First-principles data

S2 Sn1 Te2 W1 (#8) by r2SCAN+rVV10 → V/N 25.1 Å³/atom
ordered In₀.₇₅Ga₀.₂₅Sb (#38) by GGA-PBEsol → V/N 35.0 Å³/atom